Simulation summary

Formula & Space group & Theory & Result \\
\hline
Li2Y2FeS5 & P2_1/m, monoclinic & r2SCAN & density ρ 3.32 g/cm^3; formation energy with respect to competing phases 33 meV per atom; cohesion energy 4.86 eV atom⁻¹ \\
InRhTiO5 & P-1, triclinic & r2SCAN+U & density ρ 6.30 g/cm^3 \\
MgSc2NbO5N & P1 & r2SCAN & density ρ 4.36 g/cm^3; formation energy with respect to competing phases 75 meV per atom; cohesion energy 6.56 eV atom⁻¹ \\
calcium zirconium selenide & C2/m, monoclinic & r2SCAN & total magnetic moment per atom 0.0 μB/atom \\